α-cristobalite SiO2(101) with 4.9 single silanols per nm², C atom (in C10H10O3Sc; bonded to H and 2 C; C-C 1.35 to 1.47 Å) of the adsorbed product of the step O-Sc(C5H5)2* + O3 → O-Sc(C5H5)(C5H5O3)* (earlier: ScCp3 binds at O-H and loses Cp as CpH), coverage 0.61 per nm² | r2SCAN ΔSCF on r2SCAN+rVV10 geometries (remark: its lab check passed, but had no case like this; the product may have lower forms) | C 1s core ionization energy (relative to the vacuum level of the surface with no adsorbate, calibrated using one experimental peak) 289.89 eV